Simulation summary

Q: What does r2SCAN+U give for a neutral vacancy on the oxygen sublattice in NiAlO(AsO₄) (Pnma) (O-rich limit)?
A: The formation energy is 2.67 eV.

Task: estimate the r2SCAN meta-GGA result for Mn₉Cu₂Al₅ (100) (P4/mmm).
Answer: specific surface energy 1.67 J m-2

Q: What does r2SCAN meta-GGA give for NaNb4C3As2 (R-3m)?
A: The atomic volume is 14.5 Å^3/atom.

Task: estimate the DFT (PBEsol) result for RaPdSi (110) (P2₁3).
Answer: electron work function 2.26 eV